With HSE06 ΔSCF on r²SCAN+rVV10 geometries, we obtain for a Zr atom (in Br3Zr; bonded to 3 Br, and to 3 O of the surface) of the adsorbed product of the step O-H* + ZrBr4 → O-ZrBr3* + HBr on ZrO2(-111) (monoclinic, hydroxylated, bridging OH at 4.5 nm⁻²) (surface coverage 0.75 nm⁻²) (remark: its lab check passed, but had no case like this; the product may have lower forms; less sure for a transition metal in a compound) a ΔEB(Zr 3d5/2) relative to the substrate line of 0.35 eV.